Q: What does GGA-PBE give for Ga5P3As2 [R3m]?
A: The lowest optical phonon at the zone centre (negative if imaginary) is 48.98 cm⁻¹.

Task: estimate the GGA-PBEsol result for hafnium zirconium titanium oxide (HfZrTi2O8) [Pmm2] (+3.6% uniaxial strain along [001]).
Answer: lowest optical phonon at the zone centre (negative if imaginary) -116.1 cm⁻¹

Task: estimate the r²SCAN result for LaHg2 [P6/mmm] (-1% biaxial strain in the (0001) plane).
Answer: lowest optical phonon at the zone centre (negative if imaginary) 43.16 cm⁻¹

Q: What does PBE+D3(BJ) give for B4N3As [P-6m2] (on the lattice of B4N3P)?
A: The lowest optical phonon at the zone centre (negative if imaginary) is -644.9 cm⁻¹.

Q: What does PBE+D4 give for Zn2SeTe [R3m]?
A: The lowest optical phonon at the zone centre (negative if imaginary) is 43.78 cm⁻¹.

Q: What does PET-OMat-S (machine-learned potential) give for In2GaSb3 [I-4m2]?
A: The lowest optical phonon at the zone centre (negative if imaginary) is 35.99 cm⁻¹.

Task: estimate the LDA result for a sheet of gallium telluride (GaTe).
Answer: lowest optical phonon at the zone centre (negative if imaginary) 44.22 cm⁻¹

Q: What does SevenNet-0 (machine-learned potential) give for VMnCoAl [F-43m] (on the lattice of NbMnCoAl)?
A: The lowest optical phonon at the zone centre (negative if imaginary) is 100.5 cm⁻¹.

Q: What does r²SCAN give for Si2GeSn [P-4m2]?
A: The lowest optical phonon at the zone centre (negative if imaginary) is 86.13 cm⁻¹.

Task: estimate the MEAM (force field) result for wurtzite AlN (+0.8% biaxial strain in the (11-20) plane).
Answer: lowest optical phonon at the zone centre (negative if imaginary) 188.2 cm⁻¹

Task: estimate the GFN1-xTB (tight binding) result for 4H-Si [P63/mmc].
Answer: lowest optical phonon at the zone centre (negative if imaginary) 76.21 cm⁻¹

Task: estimate the PET-MAD-S 1.6 (machine-learned potential) result for hafnium oxide (HfO2) [P42/nmc] (at 2 GPa).
Answer: lowest optical phonon at the zone centre (negative if imaginary) 63.53 cm⁻¹

Q: What does SevenNet-l3i5 (machine-learned potential) give for ordered AlP0.75As0.25 [P-4m2]?
A: The lowest optical phonon at the zone centre (negative if imaginary) is 96.20 cm⁻¹.

Q: What does CHGNet 0.3.0 (machine-learned potential) give for a sheet of niobium selenide (NbSe2) (on the lattice of MoSe2)?
A: The lowest optical phonon at the zone centre (negative if imaginary) is 96.03 cm⁻¹.

Task: estimate the revPBE+D3 result for cadmium zinc telluride (CdZn2Te3) [C2221].
Answer: lowest optical phonon at the zone centre (negative if imaginary) 21.56 cm⁻¹

Q: What does PET-OMAD-S (machine-learned potential) give for ordered W0.5Mo0.5Se3 [P4/mmm]?
A: The lowest optical phonon at the zone centre (negative if imaginary) is -72.12 cm⁻¹.

Task: estimate the PET-MAD-S 1.6 (machine-learned potential) result for tantalum titanium silicide (TaTi3Si4) [Pmmm].
Answer: lowest optical phonon at the zone centre (negative if imaginary) 38.33 cm⁻¹

Task: estimate the MACE-MPA-0 (machine-learned potential) result for copper indium gallium oxide (Cu4In3GaO8) [P2/m].
Answer: lowest optical phonon at the zone centre (negative if imaginary) 35.18 cm⁻¹

Q: What does GGA-PBE give for SnSi3 [P-4m2] (+2.25% uniaxial strain along [110], other dimensions held)?
A: The lowest optical phonon at the zone centre (negative if imaginary) is 100.5 cm⁻¹.

Q: What does PET-OMat-S (machine-learned potential) give for lead germanide (PbGe3) [P3m1]?
A: The lowest optical phonon at the zone centre (negative if imaginary) is 21.85 cm⁻¹.

Task: estimate the GGA-PBEsol result for wurtzite InAs [P63mc] (+0.5% biaxial strain in the (11-20) plane).
Answer: lowest optical phonon at the zone centre (negative if imaginary) 37.48 cm⁻¹

Q: What does GFN1-xTB (tight binding) give for wurtzite GaN [P63mc] (at 2.5 GPa)?
A: The lowest optical phonon at the zone centre (negative if imaginary) is 96.29 cm⁻¹.

Task: estimate the GGA-PBE result for ordered Mg0.5Zn0.5O [R-3m] (+3% uniaxial strain along [0001]).
Answer: lowest optical phonon at the zone centre (negative if imaginary) 135.4 cm⁻¹ and mean electronic relative permittivity 4.121

Task: estimate the LDA result for rock-salt ScAs [Fm-3m] (+1% biaxial strain in the (001) plane).
Answer: lowest optical phonon at the zone centre (negative if imaginary) 243.5 cm⁻¹

Q: What does GGA-PBE give for Au2SiP2 [Cmcm]?
A: The lowest optical phonon at the zone centre (negative if imaginary) is -92.65 cm⁻¹.

Task: estimate the r²SCAN result for hcp Cu (+3% uniaxial strain along [11-20]).
Answer: lowest optical phonon at the zone centre (negative if imaginary) 102.1 cm⁻¹

Q: What does r²SCAN give for thorianite (ThO2)?
A: The lowest optical phonon at the zone centre (negative if imaginary) is 269.6 cm⁻¹.

Task: estimate the PET-OMAD-S (machine-learned potential) result for In4Ga3AlN8 [Pm].
Answer: lowest optical phonon at the zone centre (negative if imaginary) 76.28 cm⁻¹

Task: estimate the PET-OMAD-S (machine-learned potential) result for epsilon-TiH2 [I4/mmm] (-0.8% biaxial strain in the (001) plane).
Answer: lowest optical phonon at the zone centre (negative if imaginary) 1163 cm⁻¹

Task: estimate the PBE+D3(BJ) result for MoSeTe [P63mc] (+1.6% biaxial strain in the (0001) plane).
Answer: lowest optical phonon at the zone centre (negative if imaginary) 30.13 cm⁻¹

Q: What does PET-MAD-S 1.6 (machine-learned potential) give for ZrSiS [P4/nmm] (+1.6% uniaxial strain along [100])?
A: The lowest optical phonon at the zone centre (negative if imaginary) is 130.3 cm⁻¹.

Q: What does GGA-PBE give for mercury indium gallium telluride (HgInGaTe4) [I-4] (+0.75% biaxial strain in the (001) plane)?
A: The lowest optical phonon at the zone centre (negative if imaginary) is 38.28 cm⁻¹.